DFT (r2SCAN) run on (11-20) Al4PtRu3 surface (space group R-3m), d_slab = 6.3 Å finished: surface energy = 2.42 J/m2
r²SCAN+D3(BJ) run on (110) La4SrSe5 surface (space group I4/mmm), d_slab = 12.1 Å (remark: doubtful: it includes the strain energy of another functional's geometry) finished: surface energy = 0.72 J/m2
DFT (PBEsol) run on (010) KBr2 surface (space group C2/m), d_slab = 9.8 Å finished: surface energy = 0.11 J/m2
DFT (PBEsol) run on (10-10) IrLa2 surface (space group P-3m1), d_slab = 7.3 Å finished: surface energy = 0.98 J/m2
hybrid DFT (HSE06) run on (11-20) Al3Cu3Ir2 surface (space group P3m1), d_slab = 6.2 Å (remark: doubtful: it includes the strain energy of another functional's geometry) finished: surface energy = 1.63 J/m2
hybrid DFT (HSE06) run on (110) Y2CaSe4 surface (space group Imma), d_slab = 5.8 Å finished: surface energy = 0.37 J/m2
DFT (r2SCAN) run on (110) Sn4NiLa2 surface (space group Amm2), d_slab = 4.8 Å finished: surface energy = 0.97 J/m2
DFT-LDA run on (10-10) Cs3ClBr2 surface (space group P-3m1), d_slab = 17.4 Å (remark: doubtful: it includes the strain energy of another functional's geometry) finished: surface energy = 0.26 J/m2